Simulation summary

Within PBEsol (partly with r2SCAN force constants) + T-matrix, a substitutional Zr impurity at the Si site in 4H-SiC (polytype 4H, cubic (k) Si lattice site, charge state 0) (remark: not checked against measurements; from a small supercell, whose images affect the defect strongly) is found to have a resonance frequency for phonon scattering of 4.0 THz.
A substitutional Co impurity at the In site in InP (-1 charge state with 3 unpaired e⁻) was studied in r2SCAN + T-matrix (remark: not checked against measurements; the defect's scattering is probably a little low; a weak resonance can come from the cell's size; leaves out scattering by the defect's spin or reorientation), where its resonance frequency for phonon scattering equals 3.0 THz.
Al on In's site in zinc-blende InAs [F-43m] (neutral) was studied in HSE06 (partly with r2SCAN force constants) + T-matrix (remark: not checked against measurements), where its resonance frequency for phonon scattering equals 2.6 THz.
A substitutional Br impurity at the O site in α-Al2O3 [#167] (in the q = +1 charge state) was studied in PBEsol (partly with r2SCAN force constants) + T-matrix (remark: not checked against measurements; the defect's scattering is probably a little low; a weak resonance can come from the cell's size), where its resonance frequency for phonon scattering equals 3.7 THz.
A Te substitutional in C [#227] (q = -1, S = 1/2, Te displaced from the lattice site) was studied in PBEsol (partly with r2SCAN force constants) + T-matrix (remark: not checked against measurements; leaves out scattering by the defect's spin or reorientation; from a small supercell, whose images affect the defect strongly), where its resonance frequency for phonon scattering equals 5.2 THz.
Within PBEsol (partly with r2SCAN force constants) + T-matrix, Cu on Ga's site in wurtzite GaN [P63mc] (charge -1, 1 unpaired electron) (remark: not checked against measurements; the defect's scattering is probably a little low; a weak resonance can come from the cell's size; leaves out scattering by the defect's spin or reorientation; sensitive to a small gap between the defect's levels) is found to have a resonance frequency for phonon scattering of 1.5 THz.
A substitutional P impurity at the B site in zinc-blende BN (net charge: +1, unpaired electrons: 1) was studied in PBEsol (partly with r2SCAN force constants) + T-matrix (remark: not checked against measurements; the defect's scattering is probably a little low; a weak resonance can come from the cell's size; leaves out scattering by the defect's spin or reorientation), where its resonance frequency for phonon scattering equals 11 THz.
Within PBEsol (partly with r2SCAN force constants) + T-matrix, a H interstitial defect in Si (in the q = -1 charge state) (remark: not checked against measurements; from a small supercell, whose images affect the defect strongly) is found to have a resonance frequency for phonon scattering of 2.9 THz.
Within PBEsol (partly with r2SCAN force constants) + T-matrix, a Li interstitial defect in GaAs (in the q = +1 charge state) (remark: not checked against measurements; the defect's scattering is probably a little low; a weak resonance can come from the cell's size) is found to have a resonance frequency for phonon scattering of 3.2 THz.
A substitutional Ca impurity at the Si site in zinc-blende GeSi [#216] (ordered host, charge-neutral defect with calcium relaxed off-center) was studied in r2SCAN + T-matrix (remark: not checked against measurements; rough, as its electronic state depends on the k-points; the real, disordered material conducts heat much less well; rough, as an atom is too loosely held to be harmonic; sensitive to a small gap between the defect's levels), where its resonance frequency for phonon scattering equals 1.1 THz.
Within HSE06 (partly with r2SCAN force constants) + T-matrix, a Ni interstitial defect in zinc-blende BP (neutral charge state) (remark: not checked against measurements) is found to have a resonance frequency for phonon scattering of 2.8 THz.
Within r2SCAN + T-matrix, a substitutional Fe impurity at the Mg site in MgO (+1 charge state with 5 unpaired e⁻) (remark: not checked against measurements; the defect's scattering is probably a little low; a weak resonance can come from the cell's size; leaves out scattering by the defect's spin or reorientation) is found to have a resonance frequency for phonon scattering of 5.9 THz.
Within HSE06 (partly with r2SCAN force constants) + T-matrix, a Na interstitial defect in Ge (in the q = +1 charge state) (remark: not checked against measurements) is found to have a resonance frequency for phonon scattering of 3.8 THz.
Within HSE06 (partly with r2SCAN force constants) + T-matrix, a substitutional In impurity at the Ga site in GaP (neutral charge state) (remark: not checked against measurements) is found to have a resonance frequency for phonon scattering of 2.3 THz.
Within HSE06 (partly with r2SCAN force constants) + T-matrix, Sb on As's site in zinc-blende AlAs [F-43m] (neutral) (remark: not checked against measurements) is found to have a resonance frequency for phonon scattering of 2.3 THz.
Within PBEsol (partly with r2SCAN force constants) + T-matrix, a H interstitial defect in beta-Ga2O3 (in the q = +1 charge state) (remark: not checked against measurements; the defect's scattering is probably a little low; a weak resonance can come from the cell's size; rough, as an atom is too loosely held to be harmonic) is found to have a resonance frequency for phonon scattering of 2.1 THz.
A B interstitial defect in AlN (in the q = +3 charge state) was studied in PBEsol (partly with r2SCAN force constants) + T-matrix (remark: not checked against measurements; the defect's scattering is probably a little low; a weak resonance can come from the cell's size; from a small supercell, whose images affect the defect strongly), where its resonance frequency for phonon scattering equals 4.8 THz.
Within r2SCAN + T-matrix, a substitutional Sb impurity at the Zr site in monoclinic ZrO2 [#14] (in the q = +1 charge state) (remark: not checked against measurements; the defect's scattering is probably a little low; a weak resonance can come from the cell's size; the host's anharmonic force constants fit less well than usual) is found to have a resonance frequency for phonon scattering of 2.1 THz.
Within PBEsol (partly with r2SCAN force constants) + T-matrix, a substitutional C impurity at the Sb site in AlSb (in the q = -1 charge state) (remark: not checked against measurements; the defect's scattering is probably a little low; a weak resonance can come from the cell's size) is found to have a resonance frequency for phonon scattering of 3.0 THz.
Y on Si's site in beta-Si3N4 [P63/m] (charge -1) was studied in r2SCAN + T-matrix (remark: not checked against measurements; the defect's scattering is probably a little low; a weak resonance can come from the cell's size; this method makes the pure crystal's conductivity far too high), where its resonance frequency for phonon scattering equals 2.7 THz.
Within r2SCAN + T-matrix, a substitutional S impurity at the O site in wurtzite BeO [#186] (neutral charge state) (remark: not checked against measurements) is found to have a resonance frequency for phonon scattering of 8.1 THz.